Calculated properties

Crystal & Symmetry & Case & Method & Remark & Result \\
\hline
Th3NpO4Se4 & I4mm & - & PBEsol & - & V/N 18 Å³/atom \\
Rh3Sn4 & - & (100) film, about 12 Å thick, with Co for the outermost Rh & WC & - & work function 3.8 eV \\
Na6S2O9 & I4/mmm & - & HSE06 & - & calculated widest band gap in the vicinity of the Fermi level 4.727 eV; calculated energy separation between the highest filled and lowest empty states 4.727 eV \\
Ta₂VC₂(112̄0) slab & R3̄m, no. 166 & slab thickness = 6.1 Å & r²SCAN+SOC & doubtful: it includes the strain energy of another functional's geometry & specific surface energy 3.6 J m-2 \\
TlCdBr3 & Pnma & (010) surface, 6.1 Å film & r2SCAN & - & CBM depth below vacuum 3.2 eV \\
Zr₃RuRh₂ & P3̄m1, no. 164 & Sc incorporated on the Zr sublattice (Sc_Zr) (next to 5 Rh and 3 Ru), 1/18 substitution & HSE06 & - & substitution energy -0.7 eV \\
PdAg(112̄0) slab & P6̄m2, no. 187 & slab thickness = 5.6 Å & BLYP & doubtful: it includes the strain energy of another functional's geometry & specific surface energy 0.8 J m-2 \\
TaRh₂Ni(100) slab & I4/mmm, no. 139 & slab thickness = 7.7 Å & r2SCAN & - & D(E) averaged from about 0.2 eV below to about 0.2 eV above EF 0.850 states/eV per atom \\
CoPt₇ & Fm3̄m, no. 225 & - & PBEsol & - & Debye temperature from elastic constants 291.7 K \\
BaAu2Ga2 & I4/mmm & (100) surface, 9.1 Å film & r²SCAN+D3(BJ)-ATM+SOC & - & specific surface energy 1.0 J m-2 \\
Bi₃InS₆ & Cm, no. 8 & Zn incorporated on the Bi sublattice (Zn_Bi) (site 3 of 3), 1/9 substitution & rVV10 & - & substitution energy 0.5 eV \\
TaRh₄Al₅ & P4/mmm, no. 123 & - & r²SCAN+SOC & - & calculated energy band gap 0.0 eV \\
LaYSbTe & R3m, no. 160 & neutral Y vacancy (V_Y), calculated in a cell of 28 atoms & MS-B86bl & - & D(E) averaged from about 0.4 eV below to about 0.4 eV above EF 0.343 states/eV per atom \\
CdHg₄SSe₄(100) slab & I4̄m2, no. 119 & slab thickness = 4.3 Å & LDA & - & calculated minimum vertical band gap 1.218 eV \\
MgLa₃AlS₇ & P6₃, no. 173 & Se incorporated on the S sublattice (Se_S) (site 3 of 3), 1/14 substitution & PBEsol+D3(BJ) & doubtful: it includes the strain energy of another functional's geometry & substitution energy 0.7 eV \\
In₃Se₂S₂(001) slab & C2/m, no. 12 & slab thickness = 19.9 Å & r²SCAN+SOC & - & work function 4.6 eV \\
NbRh₅ & - & film, in (100) orientation,, around 8 angstroms thick, outermost niobium swapped out for tantalum & HSE06 & - & work function 4.8 eV \\
LiYS₂(100) slab & I4₁/amd, no. 141 & slab thickness = 10.8 Å & HSE06 & - & mean nearest-neighbour distance 2.629 angstrom; film thickness t from the outermost nuclear positions 8.420 angstrom; shortest interatomic distance d_min 2.567 angstrom \\
zircon-type EuCrO₄(110) slab & - & slab thickness = 10.3 Å & PBEsol & - & max. atomic spin moment ms 6.439 μB \\
Sr₂YRh₄Sb₃ & P4̄m2, no. 115 & neutral Rh vacancy (V_Rh) (site 3 of 3), calculated in a cell of 30 atoms & r2SCAN & - & D(E) averaged from about 0.4 eV below to about 0.4 eV above EF 0.618 states/eV per atom \\
TaCoGe & Pnma, no. 62 & - & r2SCAN & - & formation energy from the elements -0.4 eV/atom \\
Y8Ge3TeSe4 & R-3m & neutral Ge interstitial, 32-atom cell & PBEsol & - & D(E) averaged from about 0.4 eV below to about 0.4 eV above EF 0.316 states/eV per atom \\
Ga₃AlN₄ & R3m, no. 160 & neutral Ga vacancy (V_Ga) (site 3 of 3), calculated in a cell of 32 atoms & HSE06 & - & average displacement of first-nearest-neighbor atoms away from the defect site 0.199 angstrom; maximum host-atom displacement Δr_max 0.254 angstrom \\
InGa₃P₂As₂ & Amm2, no. 38 & Sn incorporated on the As sublattice (Sn_As), 1/8 substitution & HSE06 & doubtful & M_tot per cell 0.000 μB; max. atomic spin moment ms 0.000 μB \\